Computed values

At the HSE06-D3(BJ)//r2SCAN+rVV10 with a CCSD(T) cluster correction level, the etch step (*N)2(*NH)SiH + HF(g) + HF(g) → (*N)(*NH)SiHF + *NH + HF(g) (HF breaking the Si-N back bond (to *N), with a second HF as the proton's relay) on β-Si₃N₄(0001) with 6.0 Si-H and 6.0 NH per 100 Å² (A_cell = 1.50 nm²) (remark: not checked against measurements) shows a co-adsorption energy of both molecules before reaction (negative if bound) of -0.82 eV, a reaction energy (from the separated reactants to the separated products) of 0.06 eV and a reaction energy (from the separated reactants to the adsorbed products, before desorption) of -0.26 eV.